When neutral V_Br (site 3 of 3) in Sr4BiBr5 in No. 12 (30-atom cell, from the pure elements) is calculated with HSE06 (remark: doubtful: it includes the strain energy of another functional's geometry), the defect formation energy is 4.23 eV. We ran r2SCAN+rVV10 on Ti substituting for Co in B2 CoAl in Pm-3m (1 in 16) (remark: doubtful) and found that its density of states within about 0.4 eV of the Fermi energy is 0.391 states/eV per atom, its degree of spin polarisation around EF is 45.01 %, its total spin magnetic moment of the cell is 4.503 μB and its maximum local spin moment is 0.784 μB. When a sheet of Ge2O3 is calculated with LAK, the valence band maximum below the vacuum level is 6.26 eV. We ran HSE06+D3 on In2Ga4Te3S3 in No. 8 and found that its mean bond length at the In site for 4-fold coordination is 2.654 Å. We ran r²SCAN on Pb substituting for Ta (site 2 of 2) in 6R-TaS2 in R3m (1 in 8) (remark: doubtful: it includes the strain energy of another functional's geometry) and found that its substitutional energy is 4.93 eV. When La3CSb in P63/mmc is calculated with PET-MAD-S 1.6 (machine-learned potential) (remark: without LO-TO splitting), the highest Γ-point phonon frequency is 519 cm⁻¹. When Ni3Cu2Al5 in No. 65 is calculated with PET-OMat-S (machine-learned potential), the volume is 12.5 Å³ per atom. When the (100) surface of Ti2Ga3 in P4/m (21.7 Å film) is calculated with r2SCAN+SOC, the density of states within about 0.2 eV of the Fermi energy is 0.527 states/eV per atom.